Computed values

Pt6Ta7 (space group No. 166), -1.5% uniaxial deformation along [11-20], cell otherwise fixed
functional: MACE-MPA-0 (machine-learned potential)
elastic strain energy: 4.783 meV atom⁻¹
uniaxial tensile stress (negative in compression): -6.298 GPa

BaCu2O2 (space group I41/amd)
functional: r2SCAN meta-GGA
calculated electronic band gap: 1.7 eV

Ni9Co2Fe (space group No. 123), at a pressure of 8 GPa
functional: DFT-LDA
volume: 10 Å³/atom

Zr2La2S7 (space group No. 227)
functional: DFT (PBEsol)
B0: 80 GPa

stannite copper cadmium tin selenide, -1% uniaxial strain parallel to [100]
functional: HSE06 hybrid DFT
calculated electronic band gap: 0.6 eV
expt.: unstrained Cu2CdSnSe4 (tetragonal, I-42m): band gap 0.89 eV

RuNiGe2 (space group No. 11)
functional: r2SCAN meta-GGA
volumetric mass density: 9.240 g/cc
mean nearest-neighbour (NN) spacing: 2.438 Å
cell parameter a: 5.026 Å
length of lattice vector b: 3.077 Å
lattice parameter c: 7.090 Å
β (conventional cell): 90.96 degrees

Zn2Hg4CdBeTe8 (space group No. 8)
functional: HSE06 hybrid DFT
calculated lowest direct bandgap: 0.775 eV

SbAlB2P4 (space group P3m1)
functional: rVV10
remark: doubtful: it includes the strain energy of another functional's geometry
E_f: 0.0 eV atom⁻¹

SnNbSe4, free-standing 2D crystal, under an in-plane biaxial strain of +3%
functional: WC
electronic DOS in a window of about ±0.2 eV centered on the Fermi energy: 0.528 states/eV per atom

CdZnCs4Sb2H2 (space group No. 6), +1% uniaxial strain parallel to [001]
functional: r2SCAN meta-GGA
volume: 38 Å³/atom

GaMgSiN3 (space group No. 9)
functional: MACE-MPA-0 (machine-learned potential)
B0: 162 GPa

AgCaTe2 (space group No. 123), in the CaAgSe2 lattice
functional: r2SCAN meta-GGA
calculated electronic band gap: 0.0 eV

Ti2Se3 (space group No. 166), -1% uniaxial strain parallel to [11-20]
functional: BEEF-vdW
volume: 22 Å³/atom

Ga2In2Sc3N7 (space group No. 160)
functional: r2SCAN meta-GGA
E_f: -0.9 eV atom⁻¹

C15 Ni2Np
functional: HSE06 hybrid DFT
calculated electronic band gap: 0.0 eV

Fe2Pd8Ir (space group C2/m)
functional: MACE-MPA-0 (machine-learned potential)
G_VRH: 68.75 GPa
Young's modulus (Voigt–Reuss–Hill average): 182.7 GPa
νH: 0.329
aggregate compressional wave velocity VP: 4.784 km/s
transverse acoustic velocity vT in polycrystalline form: 2.415 km/s
Debye temperature (elastic): 328.4 K

Co2PdSi2 (space group P4/mbm), +2.4% biaxial strain in the (100) plane, other dimensions held
functional: MACE-MPA-0 (machine-learned potential)
elastic strain energy: 16.13 meV atom⁻¹
direction-averaged in-plane stress σip (positive for tension): 8.566 GPa

PbSnCd2Se4 (space group R3m), on the lattice of PbSnZn2Se4
functional: DFT (PBEsol)
electronic DOS in a window of about ±0.2 eV centered on the Fermi energy: 0.070 states/eV per atom

cubic antiperovskite SnCa3O, biaxial ε∥ = +0.75%, (110) plane
functional: HSE06 hybrid DFT
calculated lowest direct bandgap: 0.439 eV
elastic strain energy: 0.915 meV atom⁻¹
direction-averaged in-plane stress σip (positive for tension): 1.069 GPa

PdMn4Sc5 (space group No. 123)
functional: DFT (PBEsol)
net spin moment: 0.7 μB/atom

Ni5Ba6O15 (space group No. 155)
functional: PBEsol+DMFT
calculated electronic band gap: 0.8 eV

SnTiBa2O6 (space group No. 123), -0.75% uniaxial strain parallel to [001]
functional: r2SCAN meta-GGA
avg. transverse strain εT: 0.194 %

WNi2Ga (space group P4/mmm)
functional: DFT (PBEsol)
Debye temperature (elastic): 385.0 K

AgNCO (space group No. 11), at a pressure of 3 GPa
functional: GLLB-SC
remark: doubtful
hole conductivity effective mass (directional harmonic mean): 1.624 m_e